{"formula": "Ca-substituted m-phase HfO2 (P21/c) with a Ca cation fraction of 3.12% and a compensating O-vacancy fraction of 1.56%", "case": "clamped to the polar phase's (111) plane at -1% biaxial strain, in its own lowest orientation, one quasi-random Hf31CaO63 cell", "xc": "r²SCAN+rVV10", "remark": "the monoclinic phase is strongly distorted", "Bader charge of Ca (average) [e]": 1.58, "Bader charge of Hf (average) [e]": 2.73, "Bader charge of O (average) [e]": -1.37}